* gas-phase reaction NH3 + cyclo[NHSiH2NHSiH2] → NH2SiH2NHSiH2NH2, second reactant: a molecular model of a silazane ring of two Si; surface modeled: silicon nitride: PBE0-D3(BJ)//ωB97X-D3(BJ) (remark: not checked against measurements; a structure keeps a stray imaginary mode) singlet TS enthalpy relative to isolated reactants (T = 298 K) 48.2 kJ/mol
* the gas-phase reaction InCl3 + H2S → InCl2(SH) + HCl: CCSD(T)//PBE0-D3(BJ) (remark: not checked against measurements; the saddle lies below the separated products; the barrier from the reactants' complex may be much higher) apparent enthalpy barrier of the single step at 298 K, relative to infinitely separated reactants 3.0 kJ/mol
* addition reaction OsO$_{4}$ + NH$_{3}$ → OsO$_{2}$(NH$_{2}$O)(OH) in the gas phase: PBE0-D3(BJ)//ωB97X-D3(BJ) (remark: not checked against measurements) singlet TS enthalpy relative to isolated reactants (T = 298 K) 144.7 kJ/mol
* gas-phase reaction TiCp(OtBu)3 → TiCp(OH)(OtBu)2 + Me2C=CH2: ωB97M(2)//PBE0-D3(BJ) (remark: not checked against measurements) single-step enthalpy barrier at 298 K 225.4 kJ/mol